{"compound": "diffusion of the pair of substitutional Cl and a vacancy on Ru sites along the Σ5 (310)[001] symmetric tilt grain boundary in CsCl-type RuAl", "method": "RPBE", "remark": "not checked against measurements", "segregation energy referenced to the identical defect in bulk RuAl (negative values favor segregation) [eV]": -2.32}